Computed values

V_O in low-density a-InGaZnO4 (4.75 g/cm³) (sample #7, 168 atoms) was studied in HSE06 (relaxed in HSE06) + transition-state theory with r2SCAN prefactors (remark: a learned potential made the glass; not checked against measurements), where its activation energy E_a for diffusion of the defect with charge +2 between 100 and 400 °C equals 1.63 eV and its log10 of the frequency factor D_0 for diffusion in cm²/s, charge +2, 100–400 °C equals -3.1.